{"formula": "Sn7Mn5(321) surface", "sg": "I4mm", "xc": "r²SCAN", "γ_surf [J m-2]": 0.76}
{"formula": "RhSm2Ca5(01-18) surface", "sg": "R-3m", "xc": "PBEsol", "γ_surf [J m-2]": 0.63}
{"formula": "CdGaAlSiAs4", "sg": "P-421m", "case": "(001) surface", "xc": "r²SCAN", "γ_surf [J m-2]": 0.81}
{"formula": "Na2NiTiO4", "sg": "C2/c", "case": "(20-1) surface", "xc": "r²SCAN+U", "γ_surf [J m-2]": 0.76}
{"formula": "ordered Fe7Ga0.5Al0.5(010) surface", "sg": "Cmmm", "xc": "r²SCAN", "γ_surf [J m-2]": 2.35}
{"formula": "CdAg2GeS4(210) surface", "sg": "Pna21", "xc": "r²SCAN", "γ_surf [J m-2]": 0.28}
{"formula": "TiPt2O4(001) surface", "sg": "I41/amd", "xc": "r²SCAN+U", "remark": "may be polar", "γ_surf [J m-2]": 1.81}
{"formula": "Al4PtCo3(110) surface", "sg": "P4/mmm", "xc": "r²SCAN", "γ_surf [J m-2]": 2.05}
{"formula": "L12 Ni3Ti(211) surface", "sg": "Pm-3m", "case": "no spin", "xc": "r²SCAN", "γ_surf [J m-2]": 2.71}
{"formula": "Ta3N(10-11) surface", "sg": "R-3c", "xc": "r²SCAN", "γ_surf [J m-2]": 2.87}
{"formula": "AuLiGe2Cl6(01-1) surface", "sg": "P1", "xc": "r²SCAN", "γ_surf [J m-2]": 0.03}
{"formula": "PbFrAt3(11-20) surface", "sg": "R-3c", "xc": "r²SCAN+rVV10", "γ_surf [J m-2]": 0.21}
{"formula": "InAl4N5", "sg": "Cmc21", "case": "(010) surface", "xc": "r²SCAN+rVV10", "γ_surf [J m-2]": 2.34}
{"formula": "CaAsPO6(10-11) surface", "sg": "P-6c2", "xc": "r²SCAN", "γ_surf [J m-2]": 0.83}
{"formula": "TaTiB2(110) surface", "sg": "P21/m", "xc": "r²SCAN", "γ_surf [J m-2]": 3.51}
{"formula": "Ag4Mg8Ca(111) surface", "sg": "I4/mmm", "xc": "r²SCAN", "γ_surf [J m-2]": 0.87}